Compound, Symmetry, System, Theory, Largest local magnetic moment (spin contribution) [μB], experiment
TiCu₂Rb₂S₄, P4₂/mcm, "In_Ti, 1 in 4", DFT-LDA, 0.089, -
perovskite VYbO₃, -, -, HSE12, 1.485, "ordered moment 1.2 μB (distorted perovskite, for V, 4.2 K, neutron diffraction)"